{"compound": "gas-phase reaction GeCl(NMe2)3 → GeCl(NMe2)2 + NMe2", "method": "a collision-limit estimate on CCSD(T)//PBE0-D3(BJ)", "remark": "not checked against measurements", "log10 k∞ (s⁻¹), upper bound, 200 °C": -14.1, "log10 k∞ (s⁻¹), upper bound, 300 °C": -8.1, "log10 k∞ (s⁻¹), upper bound, 400 °C": -3.9}
{"compound": "the gas-phase dissociative ionization e⁻ + GaH(NMe3) → Ga(NMe3) + H⁺ + 2 e⁻", "method": "r2SCAN-D4//ωB97X-D3(BJ)", "remark": "not checked against measurements", "thermochemical onset at 0 K [eV]": 16.43}
{"compound": "the gas-phase dissociative electron attachment e⁻ + PtMe(cod) → PtMe⁻ + cod", "system": "cod: 1,5-cyclooctadiene", "method": "r2SCAN-D4//ωB97X-D3(BJ)", "remark": "not checked against measurements", "thermochemical onset at 0 K [eV]": 0.96}
{"compound": "rhombohedral perovskite LaAlO3", "system": "Ru atom occupying an Al lattice site (RuAl), chemical potentials referenced to the elemental phases", "method": "r2SCAN with HSE06 band edges", "remark": "not checked against measurements", "formation energy (EF = Eg/2) [eV]": 6.66, "energetically most favorable charge state, Fermi level halfway between VBM and CBM [e]": 1}
{"compound": "the gas-phase reaction GeCl3(OiPr) → GeHCl3 + Me2CO", "method": "ωB97M-V//PBE0-D3(BJ)", "remark": "not checked against measurements", "ΔH‡ (298 K), one step [kJ mol⁻¹]": 248.2, "Gibbs free energy of activation at 298 K and 1 bar (one step) [kJ mol⁻¹]": 251, "Gibbs free energy of activation at 500 K and 1 bar (one step) [kJ mol⁻¹]": 253, "Gibbs free energy of activation at 700 K and 1 bar (one step) [kJ mol⁻¹]": 254}
{"compound": "dissociation step *CH3C(C)CHC(C)C → *CH3C(C)CHCC + *C on the (0001) facet of Ru", "method": "rev-vdW-DF2", "d(C–C) at the saddle point for the bond being cleaved [Å]": 2.30, "absolute value of the transition-state imaginary frequency, frozen slab [cm^-1]": 222, "net QTAIM charge on the adsorbate in the transition state [e]": -1.52, "ΔE_ZPE‡ for the forward reaction [eV]": -0.08}
{"compound": "a-In-Ga-O (cation ratio In:Ga = 1:2)", "system": "Ga atom (bonded to 5 O; 3.24 Å from the defect) at an O vacancy holding two H (charge 0; as two H on metals; the missing O was bonded to 1 In and 2 Ga; nearest metals Ga at 1.9 Å, In at 2.4 Å, In at 3.1 Å, Ga at 3.3 Å and Ga at 3.4 Å)", "method": "LAK on r2SCAN geometries", "remark": "such values missed their lab check; a learned potential made the glass; includes a lasting rearrangement of the glass", "⁷¹Ga QCC (C_Q) [MHz]": -10.1}
{"compound": "a free-standing (100) film of 2 cation layers cut from polar orthorhombic (Pca21) ZrO2", "system": "polar axis c, with 2 H2O taken up on each face per 26 Å² cell", "method": "one-shot HSE06 on r2SCAN+rVV10 orbitals and geometries", "remark": "not checked against measurements; sensitive to the arrangement of H; the k-mesh can miss a band edge", "E_vac − E_VBM averaged over both surfaces [eV]": 7.22, "mean of the top- and bottom-surface EAs [eV]": 1.21, "computed E_gap (counting any surface states) [eV]": 6.01}
{"compound": "clean (110) surface of molybdenum", "system": "MoCl5 adsorbed on a full inhibitor layer of bis(dimethylamino)dimethylsilane (bound by SiMe2(NMe2)2 → SiC6H17N2* + ½ H2; 2.0 per nm²), less one molecule per cell,, A = 1.54 nm² per cell", "method": "transition-state theory on rev-vdW-DF2//r2SCAN+rVV10", "remark": "not checked against measurements; its electronic state is in doubt; the inhibitors move aside, over an unknown barrier; with estimated vibrations", "Arrhenius activation energy of molecular desorption at 400 °C [eV]": 6.23, "250 °C rate constant for desorption as the intact molecule, as log10(k/s⁻¹)": -42.0, "400 °C rate constant for desorption as the intact molecule, as log10(k/s⁻¹)": -28.6, "550 °C rate constant for desorption as the intact molecule, as log10(k/s⁻¹)": -20.1}
{"compound": "amorphous SiO2 surface with an OH density of 4.1 nm⁻²", "system": "bis(ethylcyclopentadienyl)ruthenium adsorbed on a full inhibitor layer of bis(dimethylamino)dimethylsilane (bound by SiMe2(NMe2)2 + H* → SiC4H12N* + C2H7N; 2.1 per nm²), less one molecule per cell,, A = 1.45 nm² per cell", "method": "r2SCAN+rVV10", "remark": "not checked against measurements; one patch of a glass that a learned potential made; the reference layer relaxed to a lower form; the slab has a lower form", "energy change on adsorption of the intact molecule (negative if bound) [eV]": -0.98}
{"compound": "the aqueous reaction HF + Si(NH2)2(NHSiH3)2 → NH3 + SiF(NH2)(NHSiH3)2", "system": "undissociated molecules at 1 mol/L in pure water, no explicit solvent", "method": "ωB97M-V/C-PCM//B3LYP-D4", "remark": "checked against only a few measurements", "reaction Gibbs energy ΔrG at 25 °C [kJ mol⁻¹]": -95.4}
{"compound": "the aqueous cleavage of the Si-N bond of Si(OH)3-N(CH3)2 (a cluster model of SiCN) by HF", "system": "3 further explicit waters, etchant at 1 mol/L, associative path", "method": "r2SCAN-D4/SMD//B3LYP-D4", "remark": "this method missed its lab check", "ΔGRC relative to isolated reactants (T = 25 °C) [kJ mol⁻¹]": -27.5, "ΔG‡(TS1) vs. separated reactants (Si–F formation, 25 °C) [kJ mol⁻¹]": -13.7, "ΔG(separated reactants → intermediate adduct) at 25 °C [kJ mol⁻¹]": -55.7, "Gibbs energy of the Si–N cleavage/H-transfer transition state TS2 at 25 °C relative to the reactants at infinite separation [kJ mol⁻¹]": -40.4, "ΔG of the product complex vs. separated reactants (25 °C) [kJ mol⁻¹]": -85.3}
{"compound": "isolated Si⁰–Ta⁰ atom pair", "system": "lowest state found, referenced to the free atoms", "method": "scalar-relativistic ωB97M-V", "remark": "not checked against measurements", "pair potential V(r) at r = 0.25 Å [eV]": 9582.9, "pair potential V(r) at r = 0.3 Å [eV]": 6079.9, "pair potential V(r) at r = 0.35 Å [eV]": 4061.4, "pair potential V(r) at r = 0.4 Å [eV]": 2824.2, "pair potential V(r) at r = 0.45 Å [eV]": 2012.6, "pair potential V(r) at r = 0.5 Å [eV]": 1454.1}
{"compound": "dicobalt hexacarbonyl tert-butylacetylene adsorbed on bare α-Al2O3(0001)", "system": "coverage 0.73 per nm², intact", "method": "ωB97M-V//r2SCAN+rVV10", "remark": "not checked against measurements; a bond of the surface opens", "adsorption energy, negative when adsorption is favourable [eV]": -2.07}
{"compound": "gaseous Nb(nPr)Cl4", "method": "PBE0-D3(BJ)", "Nb-L bond length (L bound through C) [Å]": 2.152, "shortest Nb-Cl distance, centre to ligand [Å]": 2.262, "maximum Nb-Cl distance between the central atom and its ligands [Å]": 2.314, "intrinsic atomic orbital charge on the central Nb [e]": 1.31, "q_Bader(Nb), central atom [e]": 2.32}
{"compound": "ZnInGaO4", "space_group": "R3m", "system": "Mg atom occupying a Zn lattice site (MgZn), ordered cell, neutral defect density 1e20 cm⁻³", "method": "HSE06 (partly with r2SCAN force constants) + T-matrix and Boltzmann transport", "remark": "the same calculation in r2SCAN missed its lab check; the real, disordered material conducts heat much less well", "phonon thermal conductivity normal to the c-axis at 300 K [W/m·K]": 26.5, "c-axis lattice thermal conductivity κL at 300 K [W/m·K]": 19.1}
{"compound": "Cu2O(100) with 5.6 bridging OH per nm² (a model of copper's native oxide)", "system": "reaction RuCp2 → C10H9Ru* + H* (by C-H scission, and then H2O leaves to the gas, taking the surface's OH with it; RuCp2 = bis(cyclopentadienyl)ruthenium), 1.43 nm² cell", "method": "rev-vdW-DF2//r2SCAN+rVV10", "remark": "not checked against measurements; the gaseous product is hardly bound there", "ΔE, separated reactants → adsorbed products [eV]": 0.41}
{"compound": "Ge-doped tetragonal ZrO2 (P42/nmc) with 3.12% of the cation sites substituted", "system": "stress-free, Zr31GeO64 SQS supercell, one configuration", "method": "r2SCAN", "remark": "not checked against measurements", "ε∞ (mean)": 5.05}
{"compound": "polar o-ZrO2 with 6.25% of the cations replaced by Dy and 1.56% of the O sites left vacant as compensation", "system": "cell and ions relaxed to zero stress, single Zr30Dy2O63 SQS cell, single-domain state, 1 along the long axis, 3 along P measured from the fluorite phase", "method": "LDA", "remark": "not checked against measurements", "stress-form piezoelectric constant (e33) [C/m²]": -1.66, "stress-form piezoelectric constant (e31) [C/m²]": -0.74, "stress-form piezoelectric constant (e32) [C/m²]": -1.64, "stress-form piezoelectric constant (e15) [C/m²]": -0.08, "stress-form piezoelectric constant (e24) [C/m²]": 0.77}
{"compound": "gaseous PS2", "system": "name: phosphorus disulfide", "method": "ωB97M-V without VV10//ωB97X-D3(BJ)", "remark": "not checked against measurements", "mean static electronic polarizability volume α′ [Å^3]": 10.6}
{"compound": "gaseous GaMe2Cl", "system": "name: chlorodimethylgallium", "method": "ωB97M-V//ωB97X-D3(BJ)", "Ga 4p character of the excess-electron orbital in the relaxed anion [%]": 43, "Ga 4s character of the excess-electron orbital in the relaxed anion [%]": 21, "C 2p character of the excess-electron orbital in the relaxed anion [%]": 10, "Cl 3p character of the excess-electron orbital in the relaxed anion [%]": 6, "H 1s character of the excess-electron orbital in the relaxed anion [%]": 6, "proportion of the additional electron's orbital in the relaxed negative ion not described by the free atoms' occupied shells [%]": 11}
{"compound": "aqueous species FeCl2(OH)(H2O)⁻", "system": "tetrahedral, quintet", "method": "B3LYP-D4/C-PCM with 12 explicit outer waters", "Fe–Cl bond length (avg.) [Å]": 2.362, "mean bond length ⟨Fe–OH⟩ [Å]": 1.943, "mean Fe–O(H2O) bond length [Å]": 2.089, "number of hydrogen bonds accepted from the solute by outer-shell water molecules": 3, "total number of HBs accepted from the outer solvating waters": 5}
{"compound": "an isolated pair of neutral V and Fe atoms", "system": "lowest electronic state found, head-on collision, by centre-of-mass energy", "method": "scalar-relativistic r2SCAN", "remark": "not checked against measurements", "r_min(E = 300 eV) [Å]": 0.688, "r_min(E = 1000 eV) [Å]": 0.509, "r_min(E = 3000 eV) [Å]": 0.3453}
{"compound": "bare cubic TaN(100), distorted versus amorphous SiO2 with 4.1 OH per nm²", "system": "initial uptake of HfI4 with no inhibitor, precursor pressure at the surface 10 Pa", "method": "transition-state theory on rev-vdW-DF2//r2SCAN+rVV10 (no better than guessing on published processes)", "remark": "this method missed its lab check on sticking probabilities; first steps on ideal surfaces, not a film's selectivity; one patch of a glass that a learned potential made; the reference surface relaxed to a lower form; the slab has a lower form; this approach missed its lab check on selectivity; uptake on TaN(100) may be too high", "decades of uptake selectivity, TaN(100) over SiO2, at 150 °C": 0.0, "decades of uptake selectivity, TaN(100) over SiO2, at 250 °C": 0.0, "decades of uptake selectivity, TaN(100) over SiO2, at 350 °C": 0.2}
{"compound": "gas-phase dissociative ionization e⁻ + HfEtCl3 → HfEtCl2⁺ (rearranged) + Cl + 2 e⁻", "method": "r2SCAN-D4//ωB97X-D3(BJ)", "remark": "not checked against measurements", "thermochemical onset at 0 K [eV]": 12.16}
{"compound": "CaSi2", "space_group": "R-3m", "system": "Ca-on-Si antisite defect (CaSi), 6c silicon site, first neighbor another silicon atom 2.43 Å away", "method": "RPBE + defect scattering theory", "remark": "not checked against measurements; may not be converged with the cell's size", "isotropic average of the dilute-limit defect resistivity per at.% [μΩ cm per at.%]": 51.5}
{"compound": "one Pt atom on substrate-free monolayer 1H-WSe2 with one vacant W site", "system": "at its adsorption site for approach from above, sheet supercell of 80 atoms", "method": "r2SCAN+rVV10", "highest occupied molecular orbital (HOMO) energy with respect to the vacuum on the atom's side of the sheet [eV]": -4.96, "LUMO energy relative to the vacuum level on the atom's side [eV]": -4.37}
{"compound": "gaseous InMe(OH)⁻", "system": "anion of: hydroxo(methyl)indium", "method": "ωB97M-V//ωB97X-D3(BJ)", "2S+1 (ground state)": 1}
{"compound": "Ta", "space_group": "Im-3m", "system": "substrate-free layer, 0.94 nm thick, parallel to the (110) plane, 4 ML thick", "method": "PBEsol on rescaled r2SCAN geometries", "DOS at EF [states/(eV atom)]": 1.26}
{"compound": "amorphous In-Ga-Zn-O (In:Ga:Zn = 1:2:1)", "system": "O atom (neighbours Ga at 1.86 Å (which has 5 O), Zn at 1.96 Å (4 O), In at 2.29 Å (5 O); H at 2.18 Å; 2.18 Å from the defect) at interstitial H (charge 0; as H on metal; nearest metals Zn at 1.9 Å, Ga at 2.7 Å, Ga at 3.0 Å, Ga at 3.2 Å and Zn at 3.4 Å)", "method": "LAK on r2SCAN geometries", "remark": "a learned potential made the glass; the structure isn't a minimum in HSE06; this form is never the stable one in HSE06", "site-projected s spin magnetisation (PAW sphere) [electrons]": 0.009, "spin-up minus spin-down p occupancy of the atom's PAW sphere [electrons]": 0.153}
{"compound": "gaseous TiCl(NH2)3⁺", "system": "doublet, cation of: triamidochlorotitanium", "method": "ωB97X-D3(BJ)", "Ti partial atomic charge (Hirshfeld) [e]": 0.64, "Cl partial atomic charge (Hirshfeld) [e]": -0.08, "lowest Hirshfeld charge on a single amido ligand [e]": 0.04, "maximum Hirshfeld charge among the amido ligands [e]": 0.34, "Hirshfeld spin density on Ti": -0.07, "Hirshfeld spin density on Cl": 0.01}
{"compound": "the gas-phase reaction Mo(CO)5 + Si(OH)(OSiH3)3 → MoH(OSi(OSiH3)3)(CO)5", "system": "second reactant: a molecular model of a lone silanol; surface modeled: silica", "method": "transition-state theory with Eckart tunneling on ωB97M-V//ωB97X-D3(BJ)", "remark": "not checked against measurements", "log10(k∞/k_coll) at 100 °C": -15.3, "log10(k∞/k_coll) at 200 °C": -13.6, "log10(k∞/k_coll) at 300 °C": -12.5, "log10(k∞/k_coll) at 400 °C": -11.7}